RuO<sub>4</sub> [C2/c], (100)-plane biaxial strain: -3%
functional: PBE0
calculated band gap: 4.13 eV

TiSn<sub>3</sub>SSe<sub>7</sub> [P3m1], under 1 GPa pressure
functional: HSE06+D3(BJ)
calculated band gap: 0.53 eV

C<sub>9</sub>H<sub>6</sub>AuClN<sub>3</sub>PS<sub>3</sub> [P-1], under 6 GPa pressure
functional: HSE06+D3
calculated band gap: 3.52 eV

Cd<sub>5</sub>HgS<sub>3</sub>Te<sub>3</sub> [Cm], (001)-plane biaxial strain: +0.8%
functional: HSE
calculated band gap: 1.13 eV

NbWCN [Pm], (001)-plane biaxial strain: -1.5%
functional: GGA-PBEsol
calculated band gap: 0.00 eV

SrCoRh4P2 [Immm]
functional: HSE
calculated band gap: 0.00 eV

MoNi<sub>9</sub>As<sub>2</sub> [P4/mmm], in the MoNi<sub>9</sub>Sb<sub>2</sub> lattice
functional: GGA-PBEsol
calculated band gap: 0.00 eV

Co<sub>8</sub>Pt [I4/mmm]
functional: HSE12s
remark: doubtful: it relaxed to a cell whose proportions differ from the given one's by over 8%
calculated band gap: 0.00 eV

PuIn2 [Cmmm], +0.75% biaxial strain in the (100) plane
functional: GGA-PBEsol
remark: not the ground state
calculated band gap: 0.00 eV

Nb7Mo [P4/mmm], +1.5% biaxial strain in the (110) plane
functional: HSE
calculated band gap: 0.00 eV

ZrTiCoSi<sub>2</sub> [I-4m2]
functional: GGA-PBEsol
calculated band gap: 0.00 eV

InSeCl7 [P1]
functional: evGW0@PBEsol
calculated band gap: 5.51 eV

ReRuIr<sub>4</sub> [P2/m]
functional: TASK
calculated band gap: 0.00 eV

NiPdAuZn3 [I4/mmm], +1.5% biaxial strain in the (110) plane, other dimensions held
functional: HSE
calculated band gap: 0.00 eV

Co<sub>5</sub>PdAl<sub>6</sub> [Cmmm], uniaxially strained by +1.5% along [010], zero transverse strain
functional: PBEsol+DMFT
calculated band gap: 0.00 eV

Fe4Pt5Ni [P4/mmm]
functional: GGA-PBEsol
calculated band gap: 0.00 eV